First-principles data

An O atom (bonded to 3 Ga and 1 Zn; 3.66 Å from the defect) at interstitial H (charge -1; as a hydroxyl; nearest metals Zn at 2.5 Å, Ga at 2.6 Å, In at 2.8 Å, In at 2.9 Å and In at 3.0 Å) in amorphous In-Ga-Zn-O (In:Ga:Zn = 2:3:1) was studied in LAK on r2SCAN geometries (remark: such values missed their lab check; a learned potential made the glass; metals trap two of the electrons, and in HSE06 such forms are almost never as stable as charge +1; includes a lasting rearrangement of the glass), where its NQCC C_Q for ¹⁷O equals -2.18 MHz.
Within HISS, Ga on Al's site in alpha-Al2O3 (R-3c) (net spin 1 μB at charge -1 and 0 μB at charge -2) (remark: one charge is never the lowest (negative U); this method missed its lab check) is found to have a (-1/-2) thermodynamic transition level above the valence band edge of 7.91 eV and a (-1/-2) thermodynamic transition level below the conduction band edge of 1.53 eV.
La5 P1 Pb3 (P63/mcm, no. 193) (after r2SCAN structural relaxation) was studied in r2SCAN+SOC + Boltzmann transport with a constant mean free path (remark: not checked against measurements; its Fermi surface is small, so slight doping could change this greatly), where its transverse orbital magnetoresistance Δρ/ρ at Bλ = 100 T nm (averaged over three axes) equals 6.7 %, its transverse orbital magnetoresistance Δρ/ρ at Bλ = 1000 T nm (averaged over three axes) equals 190 %, its orbital Δρ∥/ρ0 averaged over three axes at Bℓ = 100 T·nm equals 1.6 % and its orbital Δρ∥/ρ0 averaged over three axes at Bℓ = 1000 T·nm equals 17 %.
The reaction Si-CH3 + H2 → Si-H + CH4 of one molecule with one Si-CH3 bond in hydrogenated amorphous silicon carbonitride (SiCN:H) with 39% H (modelled as Si36N22C28H54) (at one 1.87 Å bond picked for a low transition state, with the attacked Si bonded to 2 N and 2 C, and the leaving C to 3 H and 1 Si at angles of 109°, 110° and 114° to the bond) was studied in rev-vdW-DF2 on r2SCAN+rVV10 geometries (remark: the same calculation in r2SCAN+rVV10 missed its lab check on reaction energies; the glass is a bond-switching model), where its reaction energy (relative to the gas-phase molecule and pristine glass, by-product in the gas phase, negative if exothermic) equals -0.28 eV.
TaCl5 on Mo(110) bearing a (2×1) half layer of O at threefold sites (coverage 0.89 per nm², reacted: split into TaCl4 (on Mo and O) and Cl (on Mo), 1 Ta-Cl bond opened) was studied in r2SCAN+rVV10 (remark: not checked against measurements; other products may be lower), where its reactive adsorption energy from the gas (negative if exothermic) equals -3.44 eV.
SiCl4 adsorbate on monoclinic ZrO2(001) bearing 7.5 bridging F per nm² from fluorination (coverage 0.93 per nm², reacted: split into SiCl3 (on O and Zr) and Cl (on Zr), 1 Si-Cl bond opened) was studied in rev-vdW-DF2//r2SCAN+rVV10 (remark: not checked against measurements; other products may be lower), where its reactive adsorption energy from the gas (negative if exothermic) equals -1.23 eV.
Within B3LYP-D4/C-PCM, the second intermediate in the aqueous cleavage of the Si-N bond of Si(NH2)2F-NHSiH3 (a cluster model of silicon nitride) by water (helped by F⁻) (3 further explicit waters, etchant at 1 mol/L, associative path; at this point: adduct) is found to have a silicon–nitrogen separation along the bond to the leaving group of 1.741 Å, a length of the new Si-O bond of 1.663 Å and a new bond–leaving group bond angle of 120 deg.
NaCl-type MgO with 4 Be substituted for Mg per 16 formula units (one quasi-random supercell, (001)-oriented film, -2% epitaxial strain, P1 symmetry) was studied in LDA (remark: not checked against measurements), where its calculated band-gap energy equals 5.01 eV.
Within PBEsol + Landauer transport, the Σ19 (532)[-111] symmetric tilt grain boundary in rock-salt TiN (remark: the same calculation in r2SCAN missed its lab check on pure metals' clean boundaries) is found to have an areal resistance of 1.27 fΩ m², a mean electron reflection probability of 61.9 % and a conductance per area from the Landauer formula of 0.4883 ×10¹⁵ S/m².
Within r2SCAN, a Zn atom (bonded to 4 O at 1.86 to 2.08 Å) in non-crystalline InGaZnO4 (sample 4, generated by quenching, no defect introduced) (remark: such values missed their lab check; a learned potential made the glass) is found to have a ⁶⁷Zn quadrupole coupling C_Q (eQV_zz/h) of -21.6 MHz and an electric field gradient asymmetry parameter of 0.68.
Within r2SCAN, the coincidence interface of Cu(111) with O-terminated α-quartz SiO2(0001) (4:1 coincidence cell, rotation angle 0°, SiO2 strained by 2.8% and 2.8%) (remark: an idealized interface; the clean interface may be only metastable) is found to have a lowest formation energy of an interfacial Cu vacancy (against bulk Cu) of 0.26 eV and a lowest formation energy of an interfacial Cu interstitial (against bulk Cu) of 0.56 eV.
Within PBE0-D3(BJ), the gas-phase reaction Hf(N(CH3)2)3Cp → Hf(CH3NCH2)(N(CH3)2)Cp + HN(CH3)2 is found to have an absolute value of the TS imaginary frequency of 1366 cm⁻¹, a TS C···H distance (bond cleavage) of 1.519 Å, a TS Hf···N distance (bond cleavage) of 2.231 Å and a N–H distance in the transition state, forming bond of 1.281 Å.
the formation of CH3C(O)CHC(CH2)O* and H* from acac* on the Ru(0001) slab (acac: acetylacetonate) was studied in harmonic transition-state theory on r2SCAN+rVV10//rev-vdW-DF2 (remark: the same calculation in rev-vdW-DF2 missed its lab check on barriers), where its log10 k_fwd (s⁻¹) at 200 °C equals 13.0, its log10 k_fwd (s⁻¹) at 300 °C equals 13.1, its log10 k_fwd (s⁻¹) at 400 °C equals 13.1 and its log₁₀(k_−1/s⁻¹), reverse step, per site with θ = 1 for each reacting adsorbate, T = 300 °C equals 5.7.
the splitting of a free BOI molecule into neutral BO and I fragments was studied in r2SCAN-D4//ωB97X-D3(BJ) (remark: not checked against measurements), where its bond dissociation energy at 0 K equals 3.54 eV.
Within LDA, polar orthorhombic (Pca21) HfO2 with Ce on 25% of the cation sites (stress-free, one quasi-random Hf24Ce8O64 cell, lowest unconstrained path found for polarization reversal in 32 formula units) (remark: not checked against measurements) is found to have a switching barrier Eb of 7.9 meV per formula unit.
Zr_Ta in Ta (Im-3m, no. 229) was studied in PBEsol (remark: this method missed its lab check), where its relaxation volume ΔV_rel equals 3.5 Å³, its slope of the defect formation energy versus biaxial strain in the (110) plane (tensile positive) equals -43 meV/% and its strain derivative of the defect formation energy under uniaxial tension along [100] equals -12 meV/%.